DFT results

According to LDA, Cs2Ga2SeTe3 in C2, #5 has a directionally averaged hole effective mass (harmonic mean) of 0.505 m0. According to PBEsol, the lithium niobium osmium silicide LiNbOsSi in F-43m, #216 has a VRH shear modulus G of 99.26 GPa, a Hill-averaged Young's modulus of 256.8 GPa, an elastic stiffness coefficient c11 of 288.3 GPa, an elastic stiffness coefficient c12 of 166.5 GPa, an elastic stiffness coefficient c44 of 137.7 GPa and an isotropic Poisson ratio (VRH) of 0.293. At the LDA level, GeAs2 in Pa-3, #205 shows a mean atomic volume of 20.0 Å3/atom. At the PBEsol level, the tungsten copper selenide WCuSe2 in P63mc, #186 shows an electronic density of states near the Fermi level (within about 0.2 eV) of 0.395 states/eV per atom. At the HSEsol level, the tin silicide SnSi11 in P-4m2, #115 (at the lattice parameters of GeSi11) shows a calculated bandgap of 0.68 eV. According to HSE06, Ca2CuO3 in Immm (-1% biaxial strain in the (100) plane) has a frequency of the lowest Γ-point optical mode (negative values denote imaginary frequencies) of 166.0 cm-1. According to HISS, the indium aluminum antimonide In4AlSb5 in I-4m2, #119 (applied [110]–[001] shear of +1.5%) has a calculated bandgap of 1.03 eV. According to B3PW91, SiZr2TiO8 in Cmm2 has a calculated lowest direct band-gap energy E_dir of 4.135 eV.